DFT results

La8NiAu2 [C2/m] by DFT (r2SCAN) => magnitude of e²qQ/h at the Au site 268 MHz, highest ν_NQR(Au) 137 MHz
Hf3Ir2PdAl3 [P-62m] by DFT (r2SCAN) => magnitude of e²qQ/h at the Ir site 897 MHz, highest ν_NQR(Ir) 449 MHz
PdAg6Au [P-6m2] by DFT (r2SCAN) => magnitude of e²qQ/h at the Au site 26.4 MHz, highest ν_NQR(Au) 13.2 MHz
SrAg4Au2 [Cmmm] by DFT (r2SCAN) => magnitude of e²qQ/h at the Au site 424 MHz, highest ν_NQR(Au) 212 MHz
CsAuO [I4/mmm] by r²SCAN+rVV10 => magnitude of e²qQ/h at the Au site 602 MHz, highest ν_NQR(Au) 302 MHz
Hf2AuAl3 [R-3m] by DFT (r2SCAN) => magnitude of e²qQ/h at the Au site 147 MHz, highest ν_NQR(Au) 73.6 MHz
AuIrS2 [P63/mmc] by DFT (r2SCAN) => magnitude of e²qQ/h at the Ir site 278 MHz, highest ν_NQR(Ir) 139 MHz
SrIrPdGaSn [P4/nmm] by DFT (r2SCAN) => magnitude of e²qQ/h at the Sr site 0.347 MHz, highest ν_NQR(Sr) 0.058 MHz, Vzz at the Ir nucleus 22.0 ×10²¹ V/m², asymmetry parameter η of the Ir EFG tensor 0.00
ScIrIn5 [P4/mmm] by DFT (r2SCAN) => magnitude of e²qQ/h at the Ir site 116 MHz, highest ν_NQR(Ir) 58.0 MHz
K2NaIrO4 [I-4] by DFT (r2SCAN) => magnitude of e²qQ/h at the Ir site 431 MHz, highest ν_NQR(Ir) 215 MHz
La4NiGa [P21/m] by DFT (r2SCAN) => magnitude of e²qQ/h at the Ga site 16.8 MHz, highest ν_NQR(Ga) 8.77 MHz
SrIrCu2 [R-3m] by DFT (r2SCAN) => magnitude of e²qQ/h at the Ir site 286 MHz, highest ν_NQR(Ir) 143 MHz